CuAuTe [C2/m]
functional: r2SCAN+rVV10
permittivity at 633 nm (ε1): 9.3
permittivity at 633 nm (ε2): 15

La2Zn2Sn [P4/mbm]
functional: r2SCAN
permittivity at 633 nm (ε1): -5.2
permittivity at 633 nm (ε2): 27

CaLaAuSi3 [Fmmm]
functional: r2SCAN
permittivity at 633 nm (ε1): 11
permittivity at 633 nm (ε2): 15

YbNi4Tl [F-43m]
functional: r2SCAN
permittivity at 633 nm (ε1): -11
permittivity at 633 nm (ε2): 16